Formula	Symmetry	System	Method	Remark	Smallest-magnitude principal value of the ¹⁷O hyperfine tensor [MHz]	¹⁷O HFC principal value A_ii (second largest in magnitude) [MHz]	Principal component of A(¹⁷O) with the largest absolute value [MHz]	Core spin-polarisation contribution to A_iso(¹⁷O) [MHz]
cubic Y₂O₃	Ia-3, #206	Hf-for-Y substitution next to a Ca-for-Y substitution, charge -1, spin 1/2, on the Y site with 6 O at a mean 2.28 Å and the Y site with 6 O at a mean 2.28 Å, about C1 symmetry, nucleus: O with 4 Y at 2.22 to 2.28 Å, 4.15 Å from the atom with the most spin	HSE06	-	-12.4	-12.9	-23.2	2.17
monoclinic HfO₂	-	Lu-for-Hf substitution next to an In-for-Hf substitution, charge -1, spin 1/2, about C1 symmetry, nucleus: O with 3 Hf at 2.05 to 2.15 Å, 2.65 Å from the atom with the most spin	HSE06	this charge is never the stable one	-1.38	-1.84	-41.6	11.2
α-quartz SiO₂	-	S-for-O substitution next to an As-for-Si substitution, charge 0, spin 1/2, about C1 symmetry, nucleus: O with 1 Si at 1.63 Å and 1 As at 1.79 Å, 4.02 Å from the atom with the most spin	HSE06	-	-64.5	-64.9	-159	25.2
monoclinic ZrO₂	-	Se-for-O substitution, charge +3, spin 1/2, on the O site with 3 Zr at a mean 2.09 Å, about C1 symmetry, nucleus: O with 1 Se at 1.90 Å and 3 Zr at 2.23 to 2.26 Å, 1.9 Å from the atom with the most spin	HSE06	this charge is never the stable one	-4.29	-7.55	-53.2	11.6
α-Al₂O₃	-	Zn-for-Al substitution next to a N-for-O substitution, charge -1, spin 1/2, about C1 symmetry, nucleus: O with 3 Al at 1.81 to 1.91 Å and 1 Zn at 2.19 Å, 2.67 Å from the atom with the most spin	HSE06	-	-6.30	-6.46	-18.4	2.90
bixbyite In2O3	Ia-3	Mg on In's site next to interstitial F, charge -1, spin 1/2, on the In site with 6 O at a mean 2.18 Å, about C1 symmetry, nucleus: O with 1 Mg at 2.01 Å and 2 In at 2.18 to 2.26 Å, with the most spin	HSE06	a lower, rearranged state exists	79.6	82.3	-311	112
anatase TiO₂	-	Co-for-Ti substitution, charge +2, spin 3/2, about C1 symmetry, nucleus: O with 1 Co at 1.76 Å and 2 Ti at 2.02 to 2.08 Å, 1.76 Å from the atom with the most spin	HSE06	a lower, rearranged state exists	5.07	8.35	-34.5	10.2
HfZrO4	Pc	F on O's site next to W on Hf's site, polar orthorhombic phase, Hf and Zr in alternate (001) planes, charge -1, spin 1, on the O site with 2 Hf and 1 Zr at a mean 2.11 Å, about C1 symmetry, nucleus: O with 2 Zr at 1.99 to 2.10 Å and 1 W at 2.06 Å, 2.06 Å from the atom with the most spin	HSE06	-	-1.24	5.03	-7.61	2.86
wurtzite ZnO	P63mc	N on O's site next to interstitial Li, charge +1, spin 1/2, about Cs symmetry, nucleus: O with 1 Li at 1.92 Å and 4 Zn at 2.02 to 2.08 Å, 3.03 Å from the atom with the most spin, mean of 2 alike	HSE06	-	-2.58	-2.74	-13.8	2.93